Simulation summary

| compound | system | method | remark | result |
|---|---|---|---|---|
| bare TiO2 anatase (101) surface | surface Ti atom (bonded to 5 O, and to Cl of the adsorbate; 0.8 Å below the adsorbate-free surface's top heavy atom; one of 2 alike) beside intact adsorbed MoOCl4, at a coverage of 0.86/nm² | HSE06 ΔSCF on r2SCAN+rVV10 geometries | its lab check passed, but had no case like this; partly dissociated, with a bond stretched by over 18%; its calibration, in a metal, may not carry over; at best metastable, as a reacted form is lower; less sure for a transition metal in a compound | Ti 2p3/2 binding energy (referenced to the vacuum level of the adsorbate-free surface, calibrated to one measured line) 463.55 eV |
| bare TiN(100) | surface Ti atom (bonded to 5 N, and to Cl of the adsorbate; level with the adsorbate-free surface's top heavy atom; one of 2 alike) beside intact adsorbed SOCl2, coverage 0.86 per nm² | PBEsol ΔSCF on r2SCAN+rVV10 geometries | its lab check passed, but had no case like this; partly dissociated, with a bond stretched by over 18%; its calibration, in a metal, may not carry over; at best metastable, as a reacted form is lower | Ti 2p3/2 binding energy (referenced to the Fermi level, calibrated to one measured line) 454.99 eV |